Simulation summary

* zinc-blende ZnTe: PBE (remark: doubtful) low-frequency dielectric constant 12; vs experimental value: static permittivity 9.7 (cubic, 298 K)
* HfSiCSn [P3m1]: PBE (remark: doubtful: the cell's symmetry or starting geometry may have kept it from a lower structure) density 7.372 g/cc, mean NN distance 2.140 angstrom, cell parameter a 3.346 angstrom, lattice constant c 7.837 angstrom, average of the 3 shortest interatomic distances from the Hf site 2.812 angstrom
* LiScF4 [R-3m], at 3 GPa: PET-MAD-S 1.6 (machine-learned potential) average volume per atom 11 Å3/atom
* scandium aluminate [R3c], +1.6% biaxial strain in the (0001) plane, other dimensions held: PET-OMat-S (machine-learned potential) ΔE vs. the undeformed cell 8.186 meV/atom, direction-averaged in-plane stress σ$_{ip}$ (positive for tension) 7.837 GPa
* Al$_{2}$Ni [P$\bar{3}$m1], +1.5% biaxial strain in the (0001) plane, other dimensions held: MS2 (remark: doubtful) average v$_{F}$ 5.822 10⁵ m/s
* SiGe3 [P-4m2], -3% biaxial strain in the (001) plane, other dimensions held: HSE06 (remark: doubtful: it includes the strain energy of another functional's geometry) ΔE vs. the undeformed cell 31.95 meV/atom
* Ni$_{6}$CoMn [P4/mmm]: SevenNet-l3i5 (machine-learned potential) Voigt–Reuss–Hill shear modulus 86.42 GPa, Young's modulus (Voigt–Reuss–Hill average) 223.7 GPa, stiffness matrix element C11 249.4 GPa, stiffness matrix element C12 146.1 GPa, stiffness matrix element C13 147.4 GPa, stiffness matrix element C33 247.7 GPa
* Sr2ScNbO6 [Amm2], -3% biaxial strain in the (010) plane: PBEsol (remark: doubtful) direction-averaged hole mass m$_{h}$ (harmonic mean) 0.779 m₀, ΔE vs. the undeformed cell 22.99 meV/atom